- Y2WMo (P4mm): r2SCAN-L density of electronic states g(E) within roughly 0.2 eV on either side of the Fermi level 1.004 states/eV per atom, mean Fermi speed 3.128 10⁵ m/s